{"formula": "monoclinic AgCoLa2 (010)", "sg": "P2_1/m", "case": "11.1 Å film", "xc": "DFT (PBEsol)", "work function Φ [eV]": 2.9}
{"formula": "Pd2P", "sg": "Cmc21", "case": "(110) surface, 7.9 Å film", "xc": "DFT (PBEsol)", "remark": "doubtful: the cells may differ in a second way, such as a distortion that only some of them made, so their differences needn't come from the stated change", "work function Φ [eV]": 4.8}
{"formula": "VNiGe", "sg": "P21/m", "case": "(010) surface, 10.1 Å film", "xc": "HSEsol+SOC", "work function Φ [eV]": 4.7}
{"formula": "orthorhombic PtMoTi3 (001)", "sg": "Cmcm", "case": "8.8 Å film", "xc": "r²SCAN+SOC", "work function Φ [eV]": 4.5}
{"formula": "tetragonal Al2GaBN4 (100)", "sg": "I-4", "case": "6.3 Å film", "xc": "r²SCAN+D3(BJ)-ATM", "remark": "doubtful: a missing or small moment may come from starting with too little spin, or none", "work function Φ [eV]": 6.0}
{"formula": "orthorhombic Zn3AgRh2 (010)", "sg": "Cmmm", "case": "6.3 Å film", "xc": "DFT (PBEsol)", "work function Φ [eV]": 4.9}
{"formula": "tetragonal Au4Nb (100)", "sg": "I4/m", "case": "9.6 Å film", "xc": "WC", "work function Φ [eV]": 5.0}
{"formula": "Ba2Sr8Mg", "sg": "C2/m", "case": "(001) surface, 8.7 Å film", "xc": "hybrid DFT (HSE06)", "work function Φ [eV]": 2.7}
{"formula": "orthorhombic Zr3SiO (100)", "sg": "Cmcm", "case": "3.5 Å film", "xc": "HSE12s", "work function Φ [eV]": 3.3}
{"formula": "B20 NiSi (001)", "sg": "P2_13", "case": "11.2 Å film", "xc": "DFT (PBEsol)", "work function Φ [eV]": 4.8, "experiment": "NiSi (Pnma): work function = 4.7 eV"}
{"formula": "monoclinic Zn4Pd3Mg2 (010)", "sg": "C2/m", "case": "7.8 Å film", "xc": "MS-PBEl", "work function Φ [eV]": 4.0}
{"formula": "tetragonal CuAgSb (001)", "sg": "I4/mmm", "case": "12.6 Å film", "xc": "DFT (PBEsol)", "remark": "doubtful", "work function Φ [eV]": 4.4}
{"formula": "hexagonal VScB4 (11-20)", "sg": "P6/mmm", "case": "9.1 Å film", "xc": "HSE12", "work function Φ [eV]": 4.6}
{"formula": "tetragonal Zr4ScN5 (110)", "sg": "I4/m", "case": "15.2 Å film", "xc": "hybrid DFT (HSE06)", "work function Φ [eV]": 2.1}
{"formula": "monoclinic CuNiZr2 (001)", "sg": "P2_1/m", "case": "17.8 Å film", "xc": "DFT (PBEsol)", "work function Φ [eV]": 3.2}
{"formula": "cubic RuV2Ta (110)", "sg": "F-43m", "case": "8.6 Å film", "xc": "r²SCAN+SOC", "work function Φ [eV]": 4.7}
{"formula": "SrMg2InGe", "sg": "I4mm", "case": "(100) surface, 6.8 Å film", "xc": "DFT (LDA)", "work function Φ [eV]": 3.1}
{"formula": "monoclinic AuY6Se5 (010)", "sg": "C2/m", "case": "12.1 Å film", "xc": "DFT (r2SCAN)", "work function Φ [eV]": 2.7}
{"formula": "orthorhombic Y3Si (010)", "sg": "Pnma", "case": "13.6 Å film", "xc": "mBEEF", "work function Φ [eV]": 3.1}
{"formula": "orthorhombic TiInAgS3 (010)", "sg": "Cmcm", "case": "15.1 Å film", "xc": "DFT (PBEsol)", "work function Φ [eV]": 4.4}
{"formula": "tetragonal Ag4Au (110)", "sg": "I4/m", "case": "13.6 Å film", "xc": "WC", "work function Φ [eV]": 4.2}
{"formula": "monoclinic Ga2Zn3Ag2 (001)", "sg": "C2/m", "case": "6.5 Å film", "xc": "hybrid DFT (HSE06)", "remark": "doubtful", "work function Φ [eV]": 4.6}
{"formula": "Ba4In2O", "sg": "I41/amd", "case": "(001) surface, 7.6 Å film", "xc": "HISS", "work function Φ [eV]": 2.5}
{"formula": "MnS2", "case": "substitutional Fe on the Mn site in a sheet, 14.3% Fe", "xc": "DFT (r2SCAN)", "work function Φ [eV]": 6.0}
{"formula": "monoclinic Mo4V (001)", "sg": "C2/m", "case": "5.3 Å film", "xc": "DFT (PBEsol)", "work function Φ [eV]": 3.9}
{"formula": "Zr3GaO", "sg": "Cmcm", "case": "(100) surface, 6.9 Å film", "xc": "DFT (r2SCAN)", "work function Φ [eV]": 3.1}
{"formula": "trigonal Cu2CaAs2 (11-20)", "sg": "P-3m1", "case": "8.0 Å film", "xc": "r²SCAN+SOC", "work function Φ [eV]": 4.2}
{"formula": "monoclinic WTa4C5 (100)", "sg": "C2/m", "case": "4.5 Å film", "xc": "DFT (PBEsol)", "work function Φ [eV]": 4.5}
{"formula": "ordered HfS1.5Se0.5", "case": "neutral S-site vacancy (site 3 of 6) in a sheet, 36-atom cell", "xc": "DFT (PBEsol)", "remark": "doubtful", "work function Φ [eV]": 4.9}
{"formula": "orthorhombic Ag2Au6Ge (010)", "sg": "Cmmm", "case": "21.1 Å film", "xc": "r²SCAN+SOC", "work function Φ [eV]": 4.9}
{"formula": "trigonal TlBaAs (11-20)", "sg": "P3m1", "case": "4.6 Å film", "xc": "MGGAC", "work function Φ [eV]": 3.2}
{"formula": "AgHf6Sb2", "case": "film with its surfaces parallel to the (10-10) planes, about 13 Å thick (on the ordered crystal's own axes), with Zr for the outermost Hf", "xc": "DFT (r2SCAN)", "work function Φ [eV]": 3.9}